Computed values

[WC] Ni2GeSi (space group #26): DOS within ~0.2 eV of E_F = 0.297 states/eV per atom
[HSE06] potassium scandium thallium chloride K2ScTlCl6 (space group #146), R3 order with 20% unlike pairs: mass density = 2.787 g/cm3, mean nearest-neighbour (NN) spacing = 2.696 Å, lattice parameter a = 7.587 Å, c = 38.74 Å
[SevenNet-l3i5 (machine-learned potential)] intermetallic WMoPt2 (space group #123): second-order elastic constant C44 = 126.5 GPa, ν_VRH = 0.366, polycrystalline longitudinal elastic wave velocity v_l = 4.775 km/s, polycrystalline transverse sound velocity = 2.193 km/s, Debye temperature from elastic constants = 294.6 K
[LDA] KBaSb (space group P-62m): computed minimum direct energy gap = 0.528 eV